First-principles data

[PBEsol] orthorhombic cadmium stannate, Cu on the Cd site (Cu(Cd)), site fraction 1/8: total magnetic moment per cell = 0.939 μB, largest on-site spin moment = 0.518 μB